Ir(acac)(CO)2* → Ir(CH3C(O)CC(CH3)O)(CO)2* + H* on Ir(111) with an Al precoverage of 11.2 per nm², 1.61 nm² cell, acac: acetylacetonate / r2SCAN+rVV10//rev-vdW-DF2 (remark: the same calculation in rev-vdW-DF2 missed its lab check on clean surfaces' barriers; the surface itself rearranges; a bond is so stretched that an adsorbate may be little more than its pieces; the layer rearranges into a higher form than its reference, and a lower one may exist; it may split as it lands; the barrier may be far too high, as the path may not begin at the reactant's lowest pose; the search may have missed a lower arrangement of the layer; the barrier may be too low, as DFT didn't follow the whole path) / activation barrier from the adsorbed reactant: 1.33 eV
amorphous In-Ga-O with In:Ga = 1:2, Ga atom (bonded to 4 O; 3.25 Å from the defect) at an O vacancy (charge +2; the missing O was bonded to 2 In and 2 Ga; nearest metals Ga at 2.3 Å, In at 2.4 Å, Ga at 2.4 Å, In at 2.4 Å and Ga at 3.3 Å) / DFT (r2SCAN) (remark: such values missed their lab check; a learned potential made the glass; the sign means little, as η is near 1) / quadrupole coupling C_Q of ⁷¹Ga: 23.9 MHz / field-gradient asymmetry η: 0.92
α-cristobalite SiO2(101) with an F coverage of 4.9 nm⁻², etch step (*O)2SiF2 + Cl(g) → (*O)SiClF2 + *O• (Cl• breaking the Si-O back bond, from the Si side; once the site has reacted with 1 HF), lateral cell area of 1.63 nm² / HSE06-D3(BJ)//r2SCAN+rVV10 with a ωB97M-V cluster correction (remark: r2SCAN+rVV10 missed its lab check on barriers; semilocal DFT tends to lower or remove radicals' barriers; without the halogen atom's spin-orbit coupling) / transition-state energy (relative to the separated reactants): 1.64 eV
the reactant complex of the gas-phase abstraction MoBr4 + SiCl3 → MoBr3 + SiBrCl3, quartet / ωB97X-D3(BJ) / Mo-Br distance (bond that the reaction breaks): 2.37 Å / Mo-Br Mayer bond order (bond that the reaction breaks): 1.13 / Si-Br distance (bond that the reaction forms): 3.18 Å / Si-Br Mayer bond order (bond that the reaction forms): 0.07
O on Te's site beside O on Te's site across the layer in free-standing monolayer 2H-MoTe2 / hybrid DFT (HSE06) / most stable charge with Fermi level in mid gap: 0.00 e / highest stable charge: 0.00 e / lowest stable charge: -1 e
HCl-mediated In–O bond scission in the In2O3 model cluster InF2(H2O)-OIn(OH)2(H2O) in water, 3 extra explicit H2O, [preassociated etchant] = 1 M, via initial coordination of the entering group to the metal / B3LYP-D4/C-PCM (remark: this method missed its lab check; the metal has fewer neighbors than in many solids, so may react far more easily than its film; the metal may hold too few waters; ωB97M-V's barriers on metals are below measured ones; forms with a further bridge, which can be much lower, were left out) / Gibbs energy rise at 25 °C (between the two points that set ωB97M-V's barrier): 34.4 kJ/mol
pristine Ru(0001), band of the symmetric C-H stretch of CH2 bonded to C and three Ru (one mode per cell) at the reacting site before the step Et* → CH2=CH2* + H* (earlier: Et is adsorbed alone), lateral cell size 1.0 nm² / rev-vdW-DF2 / mean length of the stretching bonds: 1.161 Å
cubic diamond (C), Mg_C–B_C center, charge 0, Cs but nearly C3v symmetry, local vibrational mode: the highest of 2, mainly a stretch of C-B / RPBE at r2SCAN's lattice / harmonic wavenumber: 1386 cm-1